r2SCAN gives orthorhombic Ca3Ag11 in Immm an Ag 4d electron count per atom (filled states) of 9.9 and an occupied Ag 4d band centre relative to EF of -4.85 eV.
r2SCAN+U gives rhombohedral NiRhO2 in R-3m a Ni 3d electron count per atom (filled states) of 8.2, an occupied Ni 3d band centre relative to EF of -3.36 eV, a Rh 4d electron count per atom (filled states) of 7.7, an occupied Rh 4d band centre relative to EF of -2.50 eV, an O 2p electron count per atom (filled states) of 5.0 and an occupied O 2p band centre relative to EF of -4.51 eV.
r2SCAN predicts that tetragonal Y2AuZn3Ga4 in P-4m2 has a Ga 4s electron count per atom (filled states) of 1.3, an occupied Ga 4s band centre relative to EF of -6.86 eV, a Ga 4p electron count per atom (filled states) of 2.8 and an occupied Ga 4p band centre relative to EF of -3.21 eV.
r2SCAN gives LaRu4P12 in Im-3 a P 3p electron count per atom (filled states) of 3.3 and an occupied P 3p band centre relative to EF of -3.86 eV.